Simulation summary

Crystal & Symmetry & Case & Theory & Result & measured \\
\hline
PtZn3 & Pmmn & - & DFT (r2SCAN) & density of states within about 0.4 eV of the Fermi energy 0.260 states/eV per atom & - \\
TmH3 & P6_3/mmc & titanium on the thulium site, 1/6 substitution & DFT (PBEsol) & density of states within about 0.4 eV of the Fermi energy 1.216 states/eV per atom; spin polarization ratio near the Fermi energy -94.88 %; net spin magnetic moment per cell 7.984 μ_B; largest atomic spin magnetic moment 1.578 μ_B & - \\
MnAl & Pm-3m & - & r²SCAN+rVV10 & density of states within about 0.4 eV of the Fermi energy 0.513 states/eV per atom; spin polarization ratio near the Fermi energy -37.30 %; largest atomic spin magnetic moment 3.346 μ_B & MnAl (τ, P4/mmm): ordered moment = 1.94 μB (for Mn) \\
Ba2LaPd4Sn3 & P-4m2 & neutral Sn interstitial, 30-atom cell & HSE03 & density of states within about 0.4 eV of the Fermi energy 0.483 states/eV per atom & - \\
La8As3Se5 & R-3m & - & DFT (PBEsol) & density of states within about 0.4 eV of the Fermi energy 0.482 states/eV per atom & - \\
Ti6GaSi & P-6m2 & neutral vacancy on the titanium sublattice (site 2 of 2), 24 atoms/cell & HSE12s+SOC & density of states within about 0.4 eV of the Fermi energy 0.664 states/eV per atom & - \\
Hf3Zr3Ti2N8 & Cm & neutral vacancy on the titanium sublattice (site 2 of 2), 48 atoms/cell & hybrid DFT (HSE06) & density of states within about 0.4 eV of the Fermi energy 0.253 states/eV per atom & - \\
Ti6AlSnC2 & Fm-3m & - & DFT (PBEsol) & density of states within about 0.4 eV of the Fermi energy 0.864 states/eV per atom; arithmetic mean of the Voigt and Reuss shear moduli 82.36 GPa; Hill Young's modulus EH 211.5 GPa; highest zone-center phonon frequency of the computed cell 675.6 cm^-1; ΔH_mix relative to Ti3AlC (Pm-3m) and Ti3SnC (Pm-3m) -6.328 meV/atom; ν (Hill average) 0.284 & - \\